{"compound": "Lu3Si2Zn4", "space_group": "P-62m", "method": "PET-OMAD-S (machine-learned potential)", "lowest zone-centre optic mode frequency (negative when imaginary) [cm^-1]": 90.48}
{"compound": "Cd4Se3Te", "space_group": "Cm", "system": "-1.2% biaxial strain in the (100) plane", "method": "DFT (LDA)", "remark": "doubtful: the gap is so narrow that the bands may be crossed or inverted", "calculated bandgap energy [eV]": 0.06}